Calculated properties

PBEsol predicts that AuAg₂SiSe₄ [I4̄2m] has a bulk elastic modulus of 65 GPa. HSE06 gives CuGa2PS2 [I-4m2] a bulk elastic modulus of 81 GPa.